LaMgAg2 (space group R-3m, No. 166) by r²SCAN → principal component of the electric field gradient at the lanthanum site -3.55 ×10²¹ V/m², η of the EFG at La 0.00, absolute value of eQV_zz/h at the lanthanum nucleus 17.7 MHz, highest-frequency La NQR line 3.79 MHz, principal component of the electric field gradient at the magnesium site 1.82 ×10²¹ V/m², η of the EFG at Mg 0.00